formula	symmetry	theory	result
C9H14CuF3O3S	P-1	r²SCAN+rVV10	electron occupation of the 3d subshell per copper atom 9.6; barycentre of the filled part of the Cu 3d band referenced to the valence band edge E_v -0.59 eV; electron occupation of the 1s subshell per hydrogen atom 0.7; barycentre of the filled part of the H 1s band referenced to the valence band edge E_v -4.75 eV; electron occupation of the 2p subshell per carbon atom 2.9; barycentre of the filled part of the C 2p band referenced to the valence band edge E_v -4.58 eV
KBa4Bi3O (potassium barium bismuth oxide)	I4/mcm	r²SCAN+rVV10	E above hull 0.0 meV per atom; cohesive energy (E_coh) 3.75 eV per atom; crystal density 6.06 g/cc; heat of formation with spin-orbit effects included -1.482 eV per atom
β-chromium arsenate	-	r²SCAN+U	average chromium spin moment with its induced spin polarisation included 3 μB
Ti5TaSb2	P-4m2	r2SCAN	shear modulus of elasticity 61.8 GPa; Young modulus 160 GPa; Poisson ratio 0.30; crystal density 7.70 g/cc; bulk modulus of elasticity 131 GPa; universal anisotropy 0.63
Y8SnSb3Te4	R-3m	r²SCAN+rVV10	N(E_F) with SOC 0.35 per eV per atom
Sc-Rh-Ag compound Sc3Rh2Ag	P4/mmm	r2SCAN	bare Drude plasma energy 4.79 eV; smallest principal value of unscreened ħω_p 4.55 eV; ħω of the lowest plasmon 11.31 eV; negative of the ratio of the real to the imaginary part of the permittivity at 633 nm 0.55; solar absorptance at zero transmittance 42 %; daylight transmittance of a 10 nm film 49 %
BiAlSe2 (bismuth aluminum selenide)	C2/c	r²SCAN+rVV10	interband imaginary permittivity ε″ at 3 eV 10; interband imaginary permittivity ε″ at 5 eV 6.3
Rb2Li2PaTe4 (rubidium lithium protactinium telluride)	C2/m	r²SCAN+rVV10	electron DOS effective mass 11 m₀; effective density of states for electrons at room temperature 8.6e+20 cm^-3; energy distance to the next-lowest conduction band with the same spin orientation 0.06 eV; hole density-of-states effective mass 22 m₀; effective density of states at the valence band edge at room temperature 2.6e+21 cm^-3; E(VB) − E(VB−1) in the spin channel of the valence-band maximum 0.97 eV
Rb2LuCuCl6	Fm-3m	r²SCAN+rVV10	E(VB) − E(VB−1) 0.00 eV
K2CaEuSb2 (potassium calcium europium antimonide)	P-4m2	r²SCAN+rVV10 shifted to the HSE06 gap	refractive index n (λ → ∞) 2.31; ion-clamped dielectric constant 5.35; 589 nm refractive index 2.58; optical birefringence (λ → ∞) 0.068; Δn at 589 nm 0.153; direct absorption onset at α = 1 μm⁻¹ 1.86 eV
C7H4AgNO2S2	P21/c	r²SCAN+rVV10	E above hull 299 meV per atom; cohesive energy (E_coh) 5.01 eV per atom; crystal density 2.53 g/cc
LaNiIrSnP	P4/nmm	r2SCAN	reflectance at a wavelength of 450 nm 47 %; reflectance at a wavelength of 550 nm 43 %; reflectance at a wavelength of 633 nm 49 %; reflectance at a wavelength of 650 nm 50 %
Y3MgCuAu2In2	Amm2	r2SCAN	real dielectric function ε_1(633 nm) -5.0; imaginary part of the dielectric function at 633 nm 18
Ru-Pd-Ga compound Ru5PdGa6	Immm	r2SCAN	Ru 4d projected DOS at the Fermi level (states/eV per Ru atom) 0.86; Pd 4d projected DOS at the Fermi level (states/eV per Pd atom) 0.17; Ga 4s projected DOS at the Fermi level (states/eV per Ga atom) 0.009; Ga 4p projected DOS at the Fermi level (states/eV per Ga atom) 0.11
YMgPtZn	F-43m	r2SCAN	electron occupation of the 4d subshell per yttrium atom 2.7; mean energy of the filled yttrium 4d states measured from the Fermi level -2.36 eV; electron occupation of the 5d subshell per platinum atom 9.2; mean energy of the filled platinum 5d states measured from the Fermi level -3.19 eV; electron occupation of the 3d subshell per zinc atom 10; mean energy of the filled zinc 3d states measured from the Fermi level -7.48 eV
Sc2HfZrP4 (scandium hafnium zirconium phosphide)	P2/m	r2SCAN	N(E_F) with SOC 0.37 per eV per atom; SOC-corrected cohesive energy 5.75 eV per atom
CeMgPd5P2 (cerium magnesium palladium phosphide)	P4/mmm	r2SCAN	interband imaginary permittivity ε″ at 3 eV 9.3; interband imaginary permittivity ε″ at 5 eV 6.1
titanium monotelluride	P6_3/mmc	r2SCAN	V_zz(Ti) -1.38 ×10²¹ V/m²; electric field gradient asymmetry η at the titanium nucleus 0.07; absolute value of the nuclear quadrupole coupling constant of titanium 8.27 MHz; max. NQR freq. (Ti) 1.77 MHz; V_zz(Te) 3.28 ×10²¹ V/m²; electric field gradient asymmetry η at the tellurium nucleus 0.32
La-Pd-Ga compound La3PdGa3	C2/m	r2SCAN	DOS at E_F 0.69 per eV per atom
Sr2ZnSnO5 (strontium zinc tin oxide)	Cmc2_1	r2SCAN	electron occupation of the 3d subshell per zinc atom 9.9; barycentre of the filled part of the Zn 3d band referenced to the valence band edge E_v -4.61 eV; electron occupation of the 5s subshell per tin atom 0.7; barycentre of the filled part of the Sn 5s band referenced to the valence band edge E_v -6.31 eV; electron occupation of the 5p subshell per tin atom 0.9; barycentre of the filled part of the Sn 5p band referenced to the valence band edge E_v -3.69 eV
zinc-blende cobalt mononitride	-	r2SCAN	real dielectric function ε_1(633 nm) -14; imaginary part of the dielectric function at 633 nm 26
TmAgGe (thulium silver germanide)	P-62m	r2SCAN	volume-specific absorption cross-section σ_abs/V of a small sphere in H₂O (400–700 nm) 11 μm²/μm³; volume-specific absorption cross-section σ_abs/V of a small sphere in H₂O (700–1350 nm) 3.6 μm²/μm³
BaMg4Si3 (barium magnesium silicide)	P4/mmm	r2SCAN	Ba 5d projected DOS at the Fermi level (states/eV per Ba atom) 0.19; Si 3p projected DOS at the Fermi level (states/eV per Si atom) 0.17
GdRuO4 (gadolinium ruthenium oxide)	C2/c	r2SCAN	E above hull 51 meV per atom; cohesive energy (E_coh) 5.81 eV per atom; crystal density 7.27 g/cc
CrRhO4	I41md	r²SCAN+U	magnetic moment per atom 0.17 μB/atom
Na2Al2Te3S	C2	r²SCAN+rVV10	V_zz(Na) 0.89 ×10²¹ V/m²; electric field gradient asymmetry η at the sodium nucleus 0.60; absolute value of the nuclear quadrupole coupling constant of sodium 2.24 MHz; max. NQR freq. (Na) 1.18 MHz; V_zz(Al) 1.32 ×10²¹ V/m²; electric field gradient asymmetry η at the aluminum nucleus 0.61
La-Au-Ga compound La8AuGa2	C2/m	r2SCAN	elastic constant C46 -0.1 GPa
La-Co-Rh compound La6CoRh	R-3	r2SCAN	mean Bader charge on lanthanum atoms 0.64 e; mean Bader charge on cobalt atoms -1.83 e; mean Bader charge on rhodium atoms -2.01 e
Y2W3Si4 (yttrium tungsten silicide)	P2_1/c	r2SCAN	elastic constant C11 317 GPa; elastic constant C12 124 GPa; elastic constant C13 104 GPa; elastic constant C22 306 GPa; elastic constant C23 91.3 GPa; elastic constant C33 326 GPa
K3MnH5 (potassium manganese hydride)	I4/mcm	HSE06	calculated band gap 4.16 eV
Hf-Ni-Au compound Hf3Ni2Au3	P-62m	r2SCAN	shear modulus of elasticity 62.7 GPa; Young modulus 167 GPa; Poisson ratio 0.33; crystal density 15.2 g/cc; bulk modulus of elasticity 165 GPa; universal anisotropy 0.19
Nb-Fe-Sn compound NbFeSn	F-43m	r2SCAN	electron occupation of the 4d subshell per niobium atom 4.3; mean energy of the filled niobium 4d states measured from the Fermi level -2.18 eV; electron occupation of the 3d subshell per iron atom 6.8; mean energy of the filled iron 3d states measured from the Fermi level -2.26 eV; electron occupation of the 5s subshell per tin atom 1.3; mean energy of the filled tin 5s states measured from the Fermi level -8.18 eV